DFT results

* tetragonal ZrPtCoZn [I-4m2]: TPSS average DOS within approximately ±0.2 eV of the Fermi level 0.331 states/eV per atom, mean magnitude of the group velocity on the Fermi surface 4.750 10⁵ m/s, degree of spin polarisation around EF 81.00 %, maximum spin magnetic moment on a single atom 1.150 μB
* beta-MgAgSb [P4/nmm], +2.25% biaxial strain in the (100) plane: SCAN+rVV10 average DOS within approximately ±0.2 eV of the Fermi level 0.125 states/eV per atom, elastic strain energy 8.040 meV atom⁻¹, mean in-plane normal stress in the tension-positive convention 2.438 GPa
* trigonal Be2ZnAs2 [P3m1]: TASK average DOS within approximately ±0.2 eV of the Fermi level 0.070 states/eV per atom
* rhombohedral HfZr2C2 [R-3m]: r2SCAN-L average DOS within approximately ±0.2 eV of the Fermi level 0.441 states/eV per atom
* orthorhombic Ti2ZnGe3 [Amm2], +2% biaxial strain parallel to (100): DFT (LDA) average DOS within approximately ±0.2 eV of the Fermi level 0.520 states/eV per atom
* PdSb2 [Pnnm]: SCAN+rVV10 average DOS within approximately ±0.2 eV of the Fermi level 0.352 states/eV per atom
* antiperovskite Sc3InN [Pm-3m]: DFT-PBEsol average DOS within approximately ±0.2 eV of the Fermi level 0.461 states/eV per atom, Drude plasma energy ħω_p averaged over directions 2.963 eV, orientation-averaged ρλ product 19.88 10⁻¹⁶ Ω m²
* monoclinic SnTiSe2Te2 [P2/m]: rVV10+SOC average DOS within approximately ±0.2 eV of the Fermi level 0.445 states/eV per atom